DFT results

Q: What does DD-r2SCANH give for Mg2CdZn2O5 (space group Imm2)?
A: The calculated minimum direct band gap is 3.664 eV.

Task: estimate the GW (G0W0@PBEsol) result for RbCsSc$_{2}$Te$_{4}$ (space group P$\bar{6}$m2, hexagonal).
Answer: calculated minimum direct band gap 2.557 eV

Task: estimate the GLLB-SC result for AlB3N4 (space group P-43m) (-1.5% uniaxial strain along [110]).
Answer: calculated minimum direct band gap 5.700 eV

Q: What does hybrid DFT (HSE06) give for Cs$_{2}$PtF$_{6}$ (space group Fm$\bar{3}$m, cubic)?
A: The calculated minimum direct band gap is 5.067 eV.

Q: What does DFT (r2SCAN) give for KSeO$_{2}$F (space group P2$_{1}$/m, monoclinic) (+1.6% [100] uniaxial strain, lateral dimensions fixed)?
A: The calculated minimum direct band gap is 3.886 eV.

Task: estimate the M06-SX result for FrNa2AsSe4 (space group I-42m).
Answer: calculated minimum direct band gap 2.646 eV

Task: estimate the vdW-DF3-opt1 result for Al$_{5}$P$_{4}$As (space group I$\bar{4}$m2, tetragonal) (at 1 gigapascals).
Answer: calculated minimum direct band gap 1.582 eV

Task: estimate the hybrid DFT (HSE06) result for BeHgS2 (space group Cm) (+0.75% biaxial strain in the (001) plane).
Answer: calculated minimum direct band gap 2.087 eV

Task: estimate the MS1 result for ZnSe (space group R3m, rhombohedral) ((0001) biaxial strain, ε = +2%).
Answer: calculated minimum direct band gap 1.516 eV
In the lab, unstrained ZnSe (zincblende, F-43m) shows a band gap of 2.82 eV (0 K).

Q: What does hybrid DFT (HSE06) give for FrGaS$_{2}$ (space group C2/c, monoclinic)?
A: The calculated minimum direct band gap is 4.010 eV and the hole effective mass (harmonic mean over directions) is 2.424 m0.

Task: estimate the hybrid DFT (HSE06) result for HgAlSeBr (space group Cm, monoclinic).
Answer: calculated minimum direct band gap 3.255 eV

Q: What does hybrid DFT (HSE06) give for GeSi$_{3}$ (space group R3m, rhombohedral) ((0001) biaxial strain, ε = +0.8%)?
A: The calculated minimum direct band gap is 1.654 eV.

Q: What does hybrid DFT (HSE06) give for Zr$_{2}$N$_{2}$Se (space group P6$_{3}$/mmc, hexagonal) (at 8 gigapascals)?
A: The calculated minimum direct band gap is 2.526 eV.

Task: estimate the DFT-PBEsol result for Hg2Zn4S3Se3 (space group P3m1) (+1% uniaxial strain along [0001]).
Answer: calculated minimum direct band gap 0.435 eV

Task: estimate the hybrid DFT (HSE06) result for AgAlSe$_{2}$ (space group P$\bar{4}$m2, tetragonal).
Answer: calculated minimum direct band gap 1.841 eV
In experiments on AgAlSe2 (chalcopyrite, I-42d), the band gap is 2.55 eV.

Q: What does rVV10 give for InGaS2Se (space group Cmc21) (-2.25% uniaxial strain along [010])?
A: The calculated minimum direct band gap is 1.022 eV.